{"compound": "Ba3NiO4", "space_group": "R3c", "method": "r2SCAN meta-GGA", "remark": "the magnetic order is undecided", "maximum local magnetic moment [μ_B]": 1.37, "J_s [T]": 0.16, "energy change from FM to the most stable non-FM ordering [meV per magnetic atom]": -1}
{"compound": "Zr-Ru-Ga compound Zr2RuGa3", "space_group": "P63/mmc, no. 194", "method": "r2SCAN meta-GGA", "maximum local magnetic moment [μ_B]": 0.24, "J_s [T]": 0.09, "absolute DOS spin polarization at E_F [%]": 53, "energy change from FM to the most stable non-FM ordering [meV per magnetic atom]": 8}
{"compound": "titanium chromium telluride Ti4CrTe2", "space_group": "I4/mcm, no. 140", "method": "r2SCAN meta-GGA", "maximum local magnetic moment [μ_B]": 0.54, "J_s [T]": 0.00, "absolute DOS spin polarization at E_F [%]": 0.00, "energy change from FM to the most stable non-FM ordering [meV per magnetic atom]": -4}
{"compound": "potassium tantalum oxide K2Ta15O32", "space_group": "P-1, no. 2", "method": "r2SCAN meta-GGA", "maximum local magnetic moment [μ_B]": 0.06}
{"compound": "double perovskite IrYSr2O6", "space_group": "P21/c, no. 14", "method": "r2SCAN meta-GGA", "maximum local magnetic moment [μ_B]": 0.86, "J_s [T]": 0.17, "absolute DOS spin polarization at E_F [%]": 100, "energy change from FM to the most stable non-FM ordering [meV per magnetic atom]": 12}
{"compound": "sodium gadolinium telluride NaGd2Te3", "space_group": "Immm, no. 71", "method": "r2SCAN meta-GGA", "maximum local magnetic moment [μ_B]": 7.13, "J_s [T]": 0.00, "absolute DOS spin polarization at E_F [%]": 0.00, "energy change from FM to the most stable non-FM ordering [meV per magnetic atom]": -14}
{"compound": "tetragonal spinel cobalt manganite", "lab value": "CoMn2O4 (spinel): saturation moment per atom = 0.014 μB (4 K)", "method": "r2SCAN meta-GGA", "maximum local magnetic moment [μ_B]": 3.29, "J_s [T]": 0.78, "energy change from FM to the most stable non-FM ordering [meV per magnetic atom]": -109}
{"compound": "Zr-Co-Ga compound Zr4CoGa", "space_group": "P4/mcc, no. 124", "method": "r2SCAN meta-GGA", "maximum local magnetic moment [μ_B]": 0.54, "J_s [T]": 0.00, "absolute DOS spin polarization at E_F [%]": 0.00, "energy change from FM to the most stable non-FM ordering [meV per magnetic atom]": -4}
{"compound": "barium bismuth oxide Ba3BiO", "space_group": "P63/mmc, no. 194", "method": "r2SCAN meta-GGA", "remark": "the magnetic order is undecided", "maximum local magnetic moment [μ_B]": 0.04, "J_s [T]": 0.05, "absolute DOS spin polarization at E_F [%]": 40}
{"compound": "Sr-Ru-Ga compound Sr2Ru3Ga", "space_group": "R-3m, no. 166", "method": "r2SCAN meta-GGA", "remark": "the magnetic order is undecided", "maximum local magnetic moment [μ_B]": 0.97, "J_s [T]": 0.27, "absolute DOS spin polarization at E_F [%]": 17, "energy change from FM to the most stable non-FM ordering [meV per magnetic atom]": 2}
{"compound": "Bi2ZnFe2O8(OH)2", "space_group": "P21/c", "method": "r²SCAN+U", "maximum local magnetic moment [μ_B]": 3.96, "J_s [T]": 0.00, "energy change from FM to the most stable non-FM ordering [meV per magnetic atom]": -57}
{"compound": "Ni5ZrO10B2", "space_group": "Pmc21, no. 26", "method": "r²SCAN+U", "remark": "the magnetic order is undecided", "maximum local magnetic moment [μ_B]": 1.67, "J_s [T]": 0.13, "energy change from FM to the most stable non-FM ordering [meV per magnetic atom]": -18}
{"compound": "Sc-Zr-Bi compound ScZr2Bi", "space_group": "I-4, no. 82", "method": "r2SCAN meta-GGA", "remark": "the magnetic order is undecided", "maximum local magnetic moment [μ_B]": 0.18, "J_s [T]": 0.05, "absolute DOS spin polarization at E_F [%]": 22, "energy change from FM to the most stable non-FM ordering [meV per magnetic atom]": 2}
{"compound": "Ni3Fe2(HPO3)4(SeO3)2·2H2O", "space_group": "P-1", "method": "r²SCAN+U", "maximum local magnetic moment [μ_B]": 3.94, "J_s [T]": 0.00, "energy change from FM to the most stable non-FM ordering [meV per magnetic atom]": -8}
{"compound": "calcium gadolinium selenide Ca4GdSe5", "space_group": "I4/m, no. 87", "method": "r2SCAN meta-GGA", "maximum local magnetic moment [μ_B]": 7.10, "J_s [T]": 0.00, "absolute DOS spin polarization at E_F [%]": 0.00, "energy change from FM to the most stable non-FM ordering [meV per magnetic atom]": -13}
{"compound": "Fe2Pd", "space_group": "Fd-3m", "method": "r2SCAN meta-GGA", "maximum local magnetic moment [μ_B]": 2.91, "J_s [T]": 1.78, "absolute DOS spin polarization at E_F [%]": 52, "energy change from FM to the most stable non-FM ordering [meV per magnetic atom]": 183}
{"compound": "Ca-Hf-Ir compound CaHf2Ir3", "space_group": "P4/mmm, no. 123", "method": "r2SCAN meta-GGA", "remark": "the magnetic order is undecided", "maximum local magnetic moment [μ_B]": 0.08, "J_s [T]": 0.01, "absolute DOS spin polarization at E_F [%]": 7, "energy change from FM to the most stable non-FM ordering [meV per magnetic atom]": 0.0}
{"compound": "AlFeNa2Si4O12", "space_group": "C2, no. 5", "method": "r²SCAN+U", "maximum local magnetic moment [μ_B]": 3.99, "J_s [T]": 0.00, "energy change from FM to the most stable non-FM ordering [meV per magnetic atom]": -4}
{"compound": "tantalum vanadium selenide Ta2VSe6", "space_group": "P-31m, no. 162", "method": "r²SCAN+rVV10", "maximum local magnetic moment [μ_B]": 1.92, "J_s [T]": 0.00, "absolute DOS spin polarization at E_F [%]": 0.00, "energy change from FM to the most stable non-FM ordering [meV per magnetic atom]": -52}
{"compound": "hexagonal InFeO3", "method": "r2SCAN meta-GGA", "maximum local magnetic moment [μ_B]": 3.68, "J_s [T]": 0.00, "energy change from FM to the most stable non-FM ordering [meV per magnetic atom]": -272}
{"compound": "Sc-Ru compound Sc5Ru", "space_group": "Cmmm, no. 65", "method": "r2SCAN meta-GGA", "maximum local magnetic moment [μ_B]": 0.19, "J_s [T]": 0.00, "absolute DOS spin polarization at E_F [%]": 0.00, "energy change from FM to the most stable non-FM ordering [meV per magnetic atom]": -5}
{"compound": "Fe4Zn5", "space_group": "I4/mmm", "method": "r2SCAN meta-GGA", "maximum local magnetic moment [μ_B]": 2.81, "J_s [T]": 1.07, "absolute DOS spin polarization at E_F [%]": 30, "energy change from FM to the most stable non-FM ordering [meV per magnetic atom]": 15}
{"compound": "iron cobalt germanide Fe3Co4Ge", "space_group": "P4/mmm, no. 123", "method": "r2SCAN meta-GGA", "maximum local magnetic moment [μ_B]": 3.15, "J_s [T]": 1.99, "absolute DOS spin polarization at E_F [%]": 31, "energy change from FM to the most stable non-FM ordering [meV per magnetic atom]": 191}
{"compound": "NaFeSnO4", "space_group": "P21/c", "method": "r²SCAN+U", "maximum local magnetic moment [μ_B]": 3.99, "J_s [T]": 0.00, "energy change from FM to the most stable non-FM ordering [meV per magnetic atom]": -52}